First-principles data

r2SCAN+D3(BJ) run on SiBr4 in I-43m, at 2 GPa finished: hole conductivity effective mass (directional harmonic mean) = 1.110 m_0
r2SCAN+rVV10 run on Ca4Zr3O10 in I4/mmm, under 2 GPa finished: hole conductivity effective mass (directional harmonic mean) = 1.368 m_0
PBEsol run on hexagonal diamond silicon in P63/mmc, [11-20]–[0001] shear strain: +1.5% (remark: doubtful: the gap is so narrow that the bands may be inverted) finished: hole conductivity effective mass (directional harmonic mean) = 0.261 m_0; vs lab value: unstrained Si (Fd-3m): hole mass = 0.537 m_e
HSE06 run on Ba5BiSbO2 in Cm (remark: doubtful) finished: hole conductivity effective mass (directional harmonic mean) = 1.376 m_0
r2SCAN+D3(BJ) run on AlGaPbBr6 in R3, uniaxially strained by +1% along [11-20], zero transverse strain finished: hole conductivity effective mass (directional harmonic mean) = 1.174 m_0, energy relative to the unstrained structure = 0.119 meV per atom, stress along the uniaxial loading direction (positive for tension) = 0.192 GPa
PBEsol run on Sr4Hf3O10 in I4/mmm, (110) plane strained biaxially by -1% finished: hole conductivity effective mass (directional harmonic mean) = 1.333 m_0, energy relative to the unstrained structure = 2.799 meV per atom, half-trace of the in-plane stress tensor (compression negative) = -2.983 GPa
PBEsol run on Ga4Al2AsSb5 in C2 finished: hole conductivity effective mass (directional harmonic mean) = 0.084 m_0
MS2 run on KLiSe in P4/nmm (remark: doubtful) finished: hole conductivity effective mass (directional harmonic mean) = 1.078 m_0
LDA run on C3H5Br5NNb in Pna21 (remark: doubtful) finished: hole conductivity effective mass (directional harmonic mean) = 4.572 m_0
LMBJ run on K4Au2PBi in Amm2, -2% uniaxial strain along [100] (remark: doubtful) finished: hole conductivity effective mass (directional harmonic mean) = 2.144 m_0
mBJ run on K2HgSiTe4 in I-42m, -0.75% strain applied along the [001] axis finished: hole conductivity effective mass (directional harmonic mean) = 0.917 m_0
MVS run on C11H24Cl6Ga2Te2 in P-1 finished: hole conductivity effective mass (directional harmonic mean) = 7.492 m_0
LDA run on Cs2NaLi2Br5 in P1, P1 order finished: hole conductivity effective mass (directional harmonic mean) = 1.285 m_0
MVS run on keatite (silicon dioxide), +1.5% strain applied along the [001] axis (remark: doubtful) finished: hole conductivity effective mass (directional harmonic mean) = 2.866 m_0
r2SCAN+D3(BJ) run on stibnite antimony(III) sulfide, (100) plane strained biaxially by +0.75% finished: hole conductivity effective mass (directional harmonic mean) = 0.630 m_0, energy relative to the unstrained structure = 0.669 meV per atom, half-trace of the in-plane stress tensor (compression negative) = 0.627 GPa
mBJ run on BaSrZr2O6 in Amm2, +2% biaxial strain in the (100) plane (remark: doubtful: the result may have an error that comes from the set-up or the analysis) finished: hole conductivity effective mass (directional harmonic mean) = 1.696 m_0
MS-PBEl run on NaAgI6 in P-1, under biaxial strain of +1.5% in the (001) plane, other dimensions fixed (remark: doubtful) finished: hole conductivity effective mass (directional harmonic mean) = 1.073 m_0
LDA run on CuAu-ordered InGaP2 in P-4m2 finished: hole conductivity effective mass (directional harmonic mean) = 0.143 m_0
PBEsol run on PbLaZnNbO6 in R3 (remark: doubtful) finished: hole conductivity effective mass (directional harmonic mean) = 2.203 m_0
SCAN run on KMnSb in P4/nmm (remark: doubtful) finished: hole conductivity effective mass (directional harmonic mean) = 0.412 m_0
r2SCAN run on Sr2AsBr in R-3m, on the lattice of Sr2AsCl finished: hole conductivity effective mass (directional harmonic mean) = 0.670 m_0, polycrystalline shear modulus in the Voigt-Reuss-Hill approximation = 23.13 GPa, Young's modulus (Voigt–Reuss–Hill average) = 57.96 GPa, c11 = 76.30 GPa, c12 = 23.16 GPa
LDA run on RuN3O3Br in P63mc (remark: doubtful) finished: hole conductivity effective mass (directional harmonic mean) = 2.377 m_0
rVV10 run on carbon diselenide (CSe2) in P42/mnm, under 2 GPa (remark: doubtful) finished: hole conductivity effective mass (directional harmonic mean) = 0.578 m_0
PBEsol run on Zn3Se2Te in I-4m2, uniaxially strained by +3% along [100], zero transverse strain finished: hole conductivity effective mass (directional harmonic mean) = 0.187 m_0, median optical transition energy E_med = 4.745 eV, energy relative to the unstrained structure = 6.246 meV per atom, stress along the uniaxial loading direction (positive for tension) = 2.861 GPa
LDA run on Cs4Cu2PBi in Amm2 finished: hole conductivity effective mass (directional harmonic mean) = 0.889 m_0
rev-vdW-DF2 run on Mo2O2ICl7 in P1, under 2 GPa (remark: doubtful) finished: hole conductivity effective mass (directional harmonic mean) = 2.356 m_0
PBEsol+D3 run on carbon dioxide (CO2) in P42/mnm, under 2 GPa (remark: doubtful) finished: hole conductivity effective mass (directional harmonic mean) = 2.485 m_0
mBJ run on CaGaNO in Pca21 (remark: doubtful) finished: hole conductivity effective mass (directional harmonic mean) = 1.415 m_0
r2SCAN+rVV10 run on Y6ScInN8 in P2/m finished: hole conductivity effective mass (directional harmonic mean) = 0.491 m_0
r2SCAN run on Ba3Be3As2PH3 in R3, (10-10) plane strained biaxially by +1.6% (remark: doubtful: two programs disagree under PBEsol) finished: hole conductivity effective mass (directional harmonic mean) = 0.824 m_0
BEEF-vdW run on C6H8Cl2N2Pd in P2/c, (010) plane strained biaxially by +1% finished: hole conductivity effective mass (directional harmonic mean) = 1.224 m_0
LDA run on 2H-molybdenum ditelluride in P63/mmc, (11-20) plane strained biaxially by +1.5% finished: hole conductivity effective mass (directional harmonic mean) = 1.555 m_0, energy relative to the unstrained structure = 3.149 meV per atom, half-trace of the in-plane stress tensor (compression negative) = 1.383 GPa